Calculated properties

formula	space group	functional	result
In₃Ga₄AlAs₈	Pm, #6	r2SCAN	density 5.214 g/cm³; mean distance to the nearest neighbour 2.487 Å; lattice constant a 6.790 Å; lattice constant b 4.112 Å; lattice constant c 14.25 Å; β of the conventional cell 90.02 °
MnNi₃S₄	P-43m, #215	PBEsol	density 4.589 g/cm³; mean distance to the nearest neighbour 2.153 Å; lattice constant a 5.066 Å; mean distance from the Mn site to its 10 nearest neighbours 2.376 Å